As-vacancy defect near the interface of pseudomorphically strained In₀.₅Al₀.₅As on In₀.₅Ga₀.₅As(001), 8.1 Å from interface 2 on the In₀.₅Al₀.₅As side, at a site with 2 Al and 2 In nearest neighbours / TASK (remark: one site in one model; one charge is only metastable; the defect moves or rebonds away from this site; not converged with the cell's size; the same calculation in HSE06 missed its lab check) / trap energy E_T − E_V for the -1/-3 transition, with respect to the In₀.₅Ga₀.₅As valence band 1.24 eV
a Ga vacancy near the interface of Al2O3 on In0.5Ga0.5As(110), 1.0 Å into the In0.5Ga0.5As from interface 1, the upper (110) face of In0.5Ga0.5As against Al2O3, at a site bonded to 3 As + 1 O / TASK (remark: one site in one model; a metastable level in HSE06; includes a wider rearrangement of the stack; the carrier is trapped on other atoms nearby; the same calculation in HSE06 missed its lab check) / trap energy E_T − E_V for the -2/-3 transition, with respect to the In₀.₅Ga₀.₅As valence band 0.68 eV
a P vacancy with added F near the interface of pseudomorphic In0.5Ga0.5As on InP(001), 2.3 Å into the InP from interface 1 / r2SCAN (remark: one site in one model; one charge is only metastable; includes a wider rearrangement of the stack; its depth differs with its charge; the same calculation in HSE06 missed its lab check) / trap energy E_T − E_V for the 0/-1 transition, with respect to the In₀.₅Ga₀.₅As valence band 0.98 eV / trap energy E_T − E_V for the 0/-2 transition, with respect to the In₀.₅Ga₀.₅As valence band 0.91 eV / trap energy E_T − E_V for the -1/-2 transition, with respect to the In₀.₅Ga₀.₅As valence band 0.83 eV